Calculated properties

At the DFT (PBEsol) level, the band of the scissor of NH2 bonded to Si (6 modes per cell) at the reacting site before the step N-H* + HfBr4 → N-HfBr3* + HBr on β-Si3N4(0001) with 6.0 NH2 and 6.0 NH per nm² (1.5 nm² cell) (remark: not checked against measurements) shows an infrared intensity I_⊥ (per cell, field perpendicular to the surface plane) of 180 km/mol. According to HSE06 hybrid DFT, the Ca-Zr pair (Ca_Al–Zr_Al) in AlN (charge +1, spin 1/2, about C1 symmetry, nucleus: Al with 4 N at 1.85 to 1.90 Å, 1.9 Å from the atom with the most spin, the lower in isotropic coupling's size of 2 such) (remark: the isotropic part lacks core polarization) has a ²⁷Al Fermi contact coupling A_iso of -27.2 MHz and a ²⁷Al anisotropic hyperfine constant b (A∥ = a + 2b) of 0.78 MHz. According to r²SCAN ΔSCF on r²SCAN+rVV10 geometries, a C atom (in C2H5Zn; bonded to 2 H, C and Zn) of reacted ZnEt2 (split into C2H5Zn (on Cu and O) and C2H5O (with O from the slab, with no bond to the surface)) on bare Cu2O(111) (coverage 0.81 per nm²) (remark: its lab check passed, but had no case like this; another termination may be more stable; the surface is metastable, as it has a lower form; includes a rearrangement of the slab; other products may be lower) has a C 1s binding energy (referenced to the vacuum level of the adsorbate-free surface, calibrated to one measured line) of 289.25 eV. At the rev-vdW-DF2 level, the reaction of adsorbed cyclo[CCHCHCH(O)CHCH] with adsorbed O to adsorbed cyclo[CCCHCH(O)CHCH] and OH on Ir(100) (remark: this method missed its lab check; the barrier may be too low, as DFT didn't follow the whole path) shows a barrier height from the separately adsorbed reactants of 1.29 eV. According to RPBE//rev-vdW-DF2, Ti(C6H6)2(NH3)* → Ti(C6H6)(NH3)* + C6H6* on N/Ti-terminated TiN(100) (remark: this method puts whole depositions too far uphill) has a ΔE of reaction with adsorbates at infinite separation of -0.23 eV. At the HSE06 on r²SCAN+rVV10 geometries level, a 0°-aligned CdBr2 van der Waals bilayer with no lateral offset (AbC AbC) (stacking notation starts at the bottom, capitals mark anions) (remark: not checked against measurements) shows a calculated energy gap of 4.3 eV. At the rev-vdW-DF2 level, atomic Ru adsorbed on Ru(0001) precovered with 3.9 CO per nm² (in-plane cell area 1.02 nm²) shows a net adsorbate charge (Bader partitioning of the electron density) of -0.01 e, an adsorbate-induced work function change of -0.37 eV and a highest-frequency harmonic mode of the adsorbate of 213 1/cm. At the HSE06 on r²SCAN geometries level, BAs (F-43m) with Mg on 6.25% of the B sites (2.3×10²¹ cm⁻³) (periodic array of neutral dopants, at the undoped r2SCAN lattice, no spin-orbit coupling) (remark: not checked against measurements) shows an rms hole–impurity matrix element times supercell volume at momentum transfer 0.93 Å⁻¹, 0.52 eV from the band edge of 160 eV Å³. According to rev-vdW-DF2//r²SCAN+rVV10, MoO2Cl2 on 1 ML OH-capped Si(111) (one OH atop each top Si) (coverage 0.87 per nm², reacted: split into MoOCl2 (on O) and O (on Si), 1 Mo-O bond opened) (remark: not checked against measurements; an idealized termination; other products may be lower) has an adsorption energy of the reacted state relative to the gas-phase molecule (negative if exothermic) of -1.22 eV. At the r2SCAN meta-GGA level, an O atom (bonded to 2 In and 2 Zn; 3.08 Å from the defect) at an O vacancy (charge 0; the missing O was bonded to 3 In; nearest metals In at 1.6 Å, In at 2.0 Å, In at 2.1 Å, Zn at 3.6 Å and Zn at 3.6 Å) in amorphous indium zinc oxide with an atomic In:Zn ratio of 2:1 (remark: not checked against measurements; a learned potential made the glass; with the core hole its sign may differ) shows an initial-state O 1s core-level shift (CLS) from the mean O binding energy in the defect-free film of 0.37 eV and a defect-induced initial-state shift in the O 1s binding energy of the same atom of -0.02 eV. At the DD-r²SCAN level, Hg on In's site in bixbyite In2O3 in Ia-3 (on the In site with 6 O neighbours at a mean 2.19 Å, net spin 0 μB at charge +1 and 1 μB at charge 0) (remark: a lower electronic state was found; such values missed their lab check) shows a Franck–Condon relaxation energy in charge state +1 after a vertical transition from charge state 0 of 0.89 eV, a mean number of phonons emitted (Huang–Rhys factor) on relaxing in charge state +1 from the charge 0 geometry of 20, an effective phonon frequency ħΩ for charge state +1 in the +1/0 configuration coordinate diagram of 39 meV, a Franck–Condon relaxation energy in charge state 0 after a vertical transition from charge state +1 of 1.09 eV, a mean number of phonons emitted (Huang–Rhys factor) on relaxing in charge state 0 from the charge +1 geometry of 26 and an effective phonon frequency ħΩ for charge state 0 in the +1/0 configuration coordinate diagram of 37 meV. According to LAK ΔSCF on r²SCAN geometries, a Zn atom (neighbours O at 1.91, 1.96, 2.03 and 2.05 Å; nearest metal Zn at 2.80 Å) in amorphous gallium zinc oxide with an atomic Ga:Zn ratio of 1:1 (sample 7, generated by quenching, no defect introduced) (remark: not checked against measurements; a learned potential made the glass) has a core-electron binding energy shift ΔCEBE of Zn 2p from the Zn mean in the defect-free film of -0.09 eV. At the r2SCAN meta-GGA level, an O atom (bonded to 2 In and 1 Ga at 1.84 to 2.25 Å) in amorphous phase of In-Ga-Zn-O with 2:1:2 cation stoichiometry (sample 5, generated by quenching, no defect introduced) (remark: such values missed their lab check; a learned potential made the glass) shows a ¹⁷O quadrupole coupling constant (C_Q) of 4.59 MHz and a quadrupolar asymmetry of 0.20. At the RPBE//rev-vdW-DF2 level, the reaction Hdmap* → dmap* + H* on Al-terminated NiAl(100) (Hdmap: 1-dimethylamino-2-propanol, dmap: 1-dimethylamino-2-propoxide) (remark: not checked against measurements) shows a ΔE of reaction with adsorbates at infinite separation of -1.43 eV. At the HSE06 hybrid DFT level, interstitial Si near the interface of SiO2 on Si3N4 (2.4 Å into the amorphous Si3N4 from interface 1, bonded to 2 N + 1 O + 1 Si at charge +2, bonded to 2 N + 1 Si at charge -2) (remark: one site in one model; includes a wider rearrangement of the stack; the defect moves or rebonds away from this site; this method missed its lab check) shows a Hubbard U of the defect level, U_eff, with q = +1 as the middle charge state of 0.70 eV. At the r²SCAN on HSE06 geometries level, the Y-Y pair (Y_La–Y_La) in hexagonal La2O3 (charge -1, spin 1/2, about C1 symmetry, nucleus: La with 7 O at 2.35 to 2.89 Å, with the most spin) (remark: the defect's images may have set the spin's place) shows an atomic spin population (Voronoi partitioning) of 0.101 electrons. At the HSE06//r²SCAN+rVV10 level, initially bare rutile GeO2(110), after adsorbing 8.4 HBr per nm² (1.07 nm² cell) (remark: a rebuilt layer, which a real surface needn't reach; sensitive to the slab's thickness) shows a HOMO level of the slab's upper half relative to vacuum of -7.75 eV and a vacuum-referenced CBM projected on the upper half of the slab of -3.56 eV. According to HSE06 hybrid DFT, Rh on Zr's site in monoclinic ZrO2 in P21/c (charge +2, spin 3/2, about C1 symmetry, nucleus: Rh with 6 O at 1.83 to 2.13 Å, part of the defect and with the most spin) (remark: transition-metal guests' couplings missed their lab check; a lower, rearranged state exists; the orbital term is left out, and may be large) has a principal component of the ¹⁰³Rh A tensor smallest in absolute value of 12.4 MHz, an intermediate-magnitude principal value of the ¹⁰³Rh hyperfine tensor of 32.2 MHz, a principal component of the ¹⁰³Rh A tensor largest in absolute value of 34.5 MHz and a core-polarisation contribution to A_iso(Rh-103) of 8.36 MHz. At the harmonic transition-state theory on RPBE//rev-vdW-DF2 level, the reaction Al(N(CH3)2)3* → Al(N(CH3)2)2* + N(CH3)2* on Al-terminated θ-CuAl2(001) precovered with 2.2 hfac per nm² (1.83 nm² cell, hfac: hexafluoroacetylacetonate) (remark: the layer has a lower arrangement that the search missed; the surface itself rearranges; the layer rearranges into a higher form than its reference, and a lower one may exist; the search may have missed a lower arrangement of the layer; may be too fast, as any rise to the separated fragments isn't counted) shows a log10 of the probability of reaction per impinging gas molecule at 300 °C, provided the layer does not block it of -40.0. At the r2SCAN meta-GGA level, chlorine interstitial in low-density a-InGaZnO4 with a density of 4.75 g cm⁻³ (remark: a learned potential made the glass; not checked against measurements; a lower hop is often missed; one hop doesn't show how mobile it is) shows a σ_site of the lowest single-jump barrier for Cl migration, charge -1 of 0.51 eV. According to HSE06 hybrid DFT, a vacant Si site near the boundary between Si2N2O and a Si(001) substrate (0.9 Å into Si from interface 1, site bonded to 2 N and 2 Si) (remark: one site in one model; shallow levels aren't counted; a nearby site is lower; a lower state of another sort isn't counted; includes a wider rearrangement of the stack; the carrier is trapped on other atoms nearby; its rebonding leaves an atom further out short of a bond) has a q(E_F = E_VBM), Si of 2 e and a defect charge state with the Fermi level at the Si conduction band edge of -1 e. At the r²SCAN ΔSCF on r²SCAN+rVV10 geometries level, a C atom (bonded to 3 H and Si; one of 3 alike) of intact adsorbed SiMe3(OMe) on pristine p(2×2)-reconstructed Ge(100) with buckled dimers (0.78 nm⁻² coverage) (remark: not checked against measurements) shows a core-level C 1s binding-energy shift relative to C bonded to 3 H and Si in gaseous SiMe3(OMe) of -0.50 eV, an initial-state part of the C 1s shift (relative to C bonded to 3 H and Si in gaseous SiMe3(OMe)) of 1.08 eV and a final-state (screening) part of the C 1s shift (relative to C bonded to 3 H and Si in gaseous SiMe3(OMe)) of -1.58 eV. At the ωB97M-V/SMD//B3LYP-D4 level, the second transition state in the aqueous cleavage of the Ge-Si bond of GeH(OH)2-SiH3 (a cluster model of SiGe) by OH⁻ with N(CH3)4⁺ (3 further explicit waters, etchant at 1 mol/L, its parts already together, associative path; at this point: Ge-Si breaks) shows a Wiberg bond order between the central Ge and the leaving Si of 0.22, an IAO-derived charge of the germanium center of 1.40 e and an intrinsic atomic orbital (IAO) charge of the departing silicon of -0.27 e. According to rev-vdW-DF2, the band of the symmetric C-H stretch of CH3 bonded to three Mo (one mode per cell) at the reacting site after the step AlMe3 → AlMe2* + Me* on Mo(110) with no preadsorbed species (in-plane cell area of 1.1 nm²) (remark: the product may have lower forms) has a mean length of the bonds involved in the stretch of 1.129 Å.